A neutral Sn-site vacancy (V<sub>Sn</sub>) in ordered Sn<sub>0.25</sub>Ge<sub>0.75</sub> (R3m) (28-atom supercell, Sn-rich conditions) was studied in PBEsol, where its formation energy equals 1.97 eV.

A neutral Si-site vacancy (V<sub>Si</sub>) (site 3 of 5) in PbSi<sub>5</sub>C<sub>6</sub> (Pm) (relative to the pure elements, supercell of 24 atoms) was studied in r²SCAN+rVV10 (remark: doubtful: it includes the strain energy of another functional's geometry), where its formation energy equals 6.45 eV.

A neutral S-site vacancy (V<sub>S</sub>) in ordered Hg<sub>0.5</sub>Zn<sub>0.5</sub>S<sub>0.5</sub>Se<sub>0.5</sub> (R3m) (relative to the pure elements, supercell of 28 atoms) was studied in PET-OMat-S (machine-learned potential), where its formation energy equals 1.36 eV.

A neutral Ge-on-Sn antisite defect (Ge<sub>Sn</sub>) (4-fold site) in ordered SnSi<sub>1.5</sub>Ge<sub>1.5</sub>C (Cm) (relative to the pure elements, supercell of 30 atoms) was studied in LDA, where its formation energy equals -0.73 eV.

Within r²SCAN+rVV10, a neutral Ga-on-S antisite defect (Ga<sub>S</sub>) in 2H-gallium(II) sulfide (32-atom supercell, S-rich conditions) (remark: doubtful: it includes the strain energy of another functional's geometry) is found to have a formation energy of 5.64 eV.

A neutral Cr-site vacancy (V<sub>Cr</sub>) in TaMo<sub>2</sub>CrN<sub>4</sub> (P-6m2) (relative to the pure elements, supercell of 32 atoms) was studied in TPSS (remark: doubtful: it includes the strain energy of another functional's geometry), where its formation energy equals 1.83 eV.

Within PBE, a neutral O vacancy in RhO2 (P42/mnm) (24-atom cell, O-rich) is found to have a formation energy of 2.69 eV.

Within rev-vdW-DF2, a neutral Te-site vacancy (V<sub>Te</sub>) (next to 3 Pb and 3 Sn) in PbCdSnTe<sub>3</sub> (P3m1) (relative to the pure elements, supercell of 24 atoms) (remark: doubtful: it includes the strain energy of another functional's geometry) is found to have a formation energy of 1.95 eV.

Neutral C at an interstitial site (C<sub>i</sub>) in epsilon-triiron nitride (24-atom supercell, N-rich conditions) was studied in optB88-vdW (remark: doubtful: it includes the strain energy of another functional's geometry), where its formation energy equals 0.62 eV.

Within PBE+D3(BJ), a neutral W interstitial in WMo3Se8 (Pmm2) (24-atom cell, from the pure elements) is found to have a formation energy of 3.98 eV.

A neutral Mo interstitial in 2H-MoS2 (P63/mmc) (24-atom cell, S-rich) was studied in vdW-DF-cx (remark: doubtful: it includes the strain energy of another functional's geometry), where its formation energy equals 5.66 eV.

Neutral Li at an interstitial site (Li<sub>i</sub>) in Al<sub>2</sub>NP (R3m) (+0.75% biaxial strain in the (0001) plane of the ordered structure, 28-atom supercell, referenced to the pure elements) was studied in PBE, where its formation energy equals -0.10 eV.

A neutral Se-on-S antisite defect (Se<sub>S</sub>) in ordered AlSe<sub>0.5</sub>S<sub>0.5</sub> (P-6m2) (relative to the pure elements, supercell of 32 atoms) was studied in r²SCAN+rVV10 (remark: doubtful: it includes the strain energy of another functional's geometry), where its formation energy equals 0.43 eV.

Within r2SCAN, a neutral Al-site vacancy (V<sub>Al</sub>) (next to 4 As) in ordered Ga<sub>0.25</sub>Al<sub>0.75</sub>P<sub>0.25</sub>As<sub>0.75</sub> (Pm) (relative to the pure elements, supercell of 32 atoms) (remark: doubtful: it includes the strain energy of another functional's geometry) is found to have a formation energy of 4.56 eV.

A neutral native Se interstitial (Se<sub>i</sub>) in Cd<sub>4</sub>Zn<sub>2</sub>S<sub>3</sub>Se<sub>3</sub> (P3m1) (relative to the pure elements, supercell of 36 atoms) was studied in WC (remark: doubtful: it includes the strain energy of another functional's geometry), where its formation energy equals 1.01 eV.

Within r2SCAN, a neutral Pb-on-Te antisite defect (Pb<sub>Te</sub>) in ordered PbSe<sub>0.6</sub>Te<sub>0.4</sub> (C2/m) (relative to the pure elements, supercell of 30 atoms) (remark: doubtful: it includes the strain energy of another functional's geometry) is found to have a formation energy of 2.44 eV.

A neutral Te-site vacancy (V<sub>Te</sub>) (next to 2 Hg and 4 Pb) in Pb<sub>3</sub>HgSeTe<sub>3</sub> (Amm2) (relative to the pure elements, supercell of 32 atoms) was studied in r2SCAN, where its formation energy equals 1.68 eV.

A neutral Ga-on-B antisite defect (Ga<sub>B</sub>) in GaBP<sub>2</sub> (R3m) (relative to the pure elements, supercell of 28 atoms) was studied in PBEsol+D3 (remark: doubtful: it includes the strain energy of another functional's geometry), where its formation energy equals -0.74 eV.

A neutral Mo-on-S antisite defect (Mo<sub>S</sub>) (2-fold site) in molybdenum trisulfide (Imma) (32-atom supercell, Mo-rich conditions) was studied in PET-MAD-S 1.6 (machine-learned potential), where its formation energy equals 2.43 eV.

A neutral Si-site vacancy (V<sub>Si</sub>) (site 7 of 7) in ordered Sn<sub>0.125</sub>Si<sub>0.875</sub> (P3m1) (32-atom supercell, Si-rich conditions) was studied in PBEsol, where its formation energy equals 3.07 eV.

Within PBE, a neutral Al-site vacancy (V<sub>Al</sub>) (4-fold site) in ordered In<sub>0.5</sub>Ga<sub>0.5</sub>AlO<sub>3</sub> (Cm) (relative to the pure elements, supercell of 30 atoms) (remark: doubtful: it includes the strain energy of another functional's geometry) is found to have a formation energy of 11.57 eV.

A neutral Ga-site vacancy (V<sub>Ga</sub>) in B2 NiGa (Pm-3m) (32-atom supercell, Ga-rich conditions) was studied in LDA (remark: doubtful: it includes the strain energy of another functional's geometry), where its formation energy equals 1.84 eV.

A neutral Pt-site vacancy (V<sub>Pt</sub>) in L12 MnPt<sub>3</sub> (32-atom supercell, Mn-rich conditions) was studied in r²SCAN+rVV10 (remark: doubtful: it includes the strain energy of another functional's geometry), where its formation energy equals 1.58 eV.

A neutral S vacancy in HfTiSSe3 (P3m1) (24-atom cell, from the pure elements) was studied in vdW-DF-cx (remark: doubtful: it includes the strain energy of another functional's geometry), where its formation energy equals 3.41 eV.